First-principles data

Formula & System & Functional & Remark & Zr-O bond length (min) [Å] & Maximum bond distance r$_{max}$(Zr–O) [Å] & d(Zr–S_ads) [Å] \\
\hline
bare, unpassivated ($\bar{1}$11) surface of the monoclinic polymorph of ZrO$_2$ & surface Zr atom (bonded to 7 O, and to S of the adsorbate; 1.5 Å below the adsorbate-free surface's top heavy atom) beside reacted MeSH (split into CH3S (on Zr) and H (on O)), adsorbed at an areal density of 0.75/nm² & r2SCAN+rVV10 & other products may be lower & 2.06 & 2.30 & 3.06 \\